| Formula | Symmetry | Case | Theory | Remark | Ionization potential (IP) [eV] | experiment |
|---|---|---|---|---|---|---|
| hexagonal diamond (C) | - | (0001) face, 6.2 Å slab, dangling bonds saturated with H | LDA | - | 3.73 | - |
| wurtzite ZnS | P63mc | (11-20) surface, 5.7 Å film | PBEsol | - | 6.22 | ZnS (phase not stated): ionisation energy = 7.5 eV (photothreshold) |
| Hf3SnSe2S6 | C2/m, no. 12 | sheet, 2L | r2SCAN+D3(BJ) | - | 6.56 | - |
| InSbSe3 | - | sheet | PBE | doubtful | 5.82 | - |
| (010) ZnGeN2 surface | P2_1/c, no. 14 | 9.6 Å slab | PBEsol | - | 5.90 | - |
| CdGeO3 | R-3c | (11-20) surface, 10.6 Å film | PBEsol | doubtful: the cells may differ in a second way, such as a distortion that only some of them made, so their differences needn't come from the stated change | 6.28 | - |
| (100) Sc5GaN6 surface | C2/m, no. 12 | 6.8 Å slab | vdW-DF2 | - | 3.58 | - |
| MgZnAsCl | P3m1, no. 156 | sheet, 1-layer slab | PBE+D3(BJ) | doubtful | 2.80 | - |
| beta-GaS | - | sheet, 3L | LDA | - | 6.02 | GaS (P63/mmc): ionisation energy = 6.5 eV |
| (010) monoclinic HfO2 surface | - | 7.8 Å slab | LDA | - | 3.79 | - |
| GeSiO4 | Cmmm | (010) surface, 12.3 Å film | PBEsol | - | 7.81 | - |
| (010) ordered Mg0.25Cd0.25Zn0.5O surface | Amm2, no. 38 | 8.0 Å slab | HSEsol | - | 5.66 | - |